Calculated properties

We ran hybrid DFT (HSE06) on SrAs<sub>2</sub>O<sub>6</sub> (P-31m) and found that its average volume per atom is 12.4 Å3/atom.